Computed values

r2SCAN+rVV10 run on orthorhombic Y10NiSb5 (Pmc21) finished: states at the Fermi level = 0.57 per eV per atom